Calculated properties

Crystal & Space group & Method & Result & observed \\
\hline
KAuO$_{2}$ & Cmcm & r2SCAN shifted to the HSE06 gap & refractive index at long wavelengths 1.90; electronic permittivity 3.61; refractive index at 589 nm 1.95; birefringence at long wavelengths 0.481; birefringence at 589 nm 0.538; Abbe number 23 & - \\
Bi$_{2}$(SO$_{4}$)$_{3}$ & R$\bar{3}$ & r2SCAN shifted to the HSE06 gap & refractive index at long wavelengths 1.69; electronic permittivity 2.87; refractive index at 589 nm 1.72; birefringence at long wavelengths 0.014; birefringence at 589 nm 0.015; Abbe number 38 & - \\
phosgenite (Pb$_{2}$(CO$_{3}$)Cl$_{2}$) & - & r2SCAN shifted to the HSE06 gap + spin-orbit coupling & refractive index at long wavelengths 2.12; electronic permittivity 4.50; refractive index at 589 nm 2.21; birefringence at long wavelengths 0.007; birefringence at 589 nm 0.001; Abbe number 18 & refractive index = 2.12 (phosgenite, at 589 nm, single listed index), size of the birefringence = 0.028 (phosgenite, at 589 nm) \\
Na2TeO4 & Pbcn & r2SCAN shifted to the HSE06 gap & refractive index at long wavelengths 1.73; electronic permittivity 2.99; refractive index at 589 nm 1.76; birefringence at long wavelengths 0.082; birefringence at 589 nm 0.092; Abbe number 35 & - \\
Ag3VS4 & Pmn21 & r2SCAN shifted to the HSE06 gap & refractive index at long wavelengths 3.07; electronic permittivity 9.43; refractive index at 589 nm 3.81; birefringence at long wavelengths 0.100; birefringence at 589 nm 1.065; onset of direct absorption at 1 per μm 1.77 eV & - \\
Ba2Cu3ZnF14 & C2/c & r2SCAN shifted to the HSE06 gap & refractive index at long wavelengths 1.89; electronic permittivity 3.59; refractive index at 589 nm 2.42; birefringence at long wavelengths 0.346; birefringence at 589 nm 1.250; onset of direct absorption at 1 per μm 2.03 eV & - \\
double perovskite Ca$_{2}$ScOsO$_{6}$ & - & r2SCAN shifted to the HSE06 gap & refractive index at long wavelengths 2.22; electronic permittivity 4.92; refractive index at 589 nm 2.37; birefringence at long wavelengths 0.053; birefringence at 589 nm 0.110; onset of direct absorption at 1 per μm 2.71 eV & - \\
K$_{6}$HgF$_{8}$ & R$\bar{3}$ & r2SCAN shifted to the HSE06 gap & refractive index at long wavelengths 1.46; electronic permittivity 2.13; refractive index at 589 nm 1.47; birefringence at long wavelengths 0.003; birefringence at 589 nm 0.003; Abbe number 65 & - \\
RbBiMnTe$_{3}$ & P2$_{1}$/m & r2SCAN+rVV10 shifted to the HSE06 gap & refractive index at long wavelengths 2.91; electronic permittivity 8.46; refractive index at 589 nm 3.55; birefringence at long wavelengths 0.352; birefringence at 589 nm 0.814; onset of direct absorption at 1 per μm 2.31 eV & - \\
C$_{15}$H$_{12}$S$_{4}$ & P2$_{1}$2$_{1}$2 & r2SCAN+rVV10 shifted to the HSE06 gap & refractive index at long wavelengths 2.03; electronic permittivity 4.12; refractive index at 589 nm 2.17; birefringence at long wavelengths 0.369; birefringence at 589 nm 0.465; onset of direct absorption at 1 per μm 2.73 eV & - \\
Cs$_{5}$AuBi$_{2}$ & R$\bar{3}$m & r2SCAN shifted to the HSE06 gap + spin-orbit coupling & refractive index at long wavelengths 2.82; electronic permittivity 7.94; refractive index at 589 nm 3.40; birefringence at long wavelengths 0.532; birefringence at 589 nm 0.926; onset of direct absorption at 1 per μm 1.28 eV & - \\
GaCrF$_{6}$ & R$\bar{3}$ & r2SCAN+U shifted to the HSE06 gap & refractive index at long wavelengths 1.52; electronic permittivity 2.32; refractive index at 589 nm 1.53; birefringence at long wavelengths 0.004; birefringence at 589 nm 0.004; Abbe number 68 & - \\
Gd$_{3}$IO$_{8}$ & Cmcm & r2SCAN shifted to the HSE06 gap & refractive index at long wavelengths 2.01; electronic permittivity 4.06; refractive index at 589 nm 2.05; birefringence at long wavelengths 0.009; birefringence at 589 nm 0.009; Abbe number 41 & - \\
C$_{10}$H$_{15}$As$_{5}$Cu$_{2}$FeI$_{2}$ & P$\bar{1}$ & r2SCAN+rVV10 shifted to the HSE06 gap & refractive index at long wavelengths 2.27; electronic permittivity 5.15; refractive index at 589 nm 2.48; birefringence at long wavelengths 0.165; birefringence at 589 nm 0.288; onset of direct absorption at 1 per μm 2.70 eV & - \\
C$_{22}$H$_{16}$N$_{2}$O & P1 & r2SCAN+rVV10 shifted to the HSE06 gap & refractive index at long wavelengths 1.85; electronic permittivity 3.42; refractive index at 589 nm 1.91; birefringence at long wavelengths 0.095; birefringence at 589 nm 0.112; Abbe number 17 & - \\
SrBiO3 & R-3 & r2SCAN shifted to the HSE06 gap & refractive index at long wavelengths 2.47; electronic permittivity 6.12; refractive index at 589 nm 4.30; birefringence at long wavelengths 0.136; birefringence at 589 nm 1.293; onset of direct absorption at 1 per μm 2.09 eV & - \\